{"compound": "monoclinic HfO2", "system": "In–S defect pair (In_Hf–S_O)", "method": "HSE06 hybrid DFT", "remark": "In_Hf–S_O(+7) may not be converged; the host may rearrange around In_Hf(+1); the host may rearrange around S_O(+6); S_O(+6) may not be converged; a level of In_Hf–S_O may be missing", "binding energy of the complex for In_Hf (q = +1) + S_O (q = +6) ⇌ (In_Hf–S_O) (q = +7) (isolated defects minus complex) [eV]": 1.87}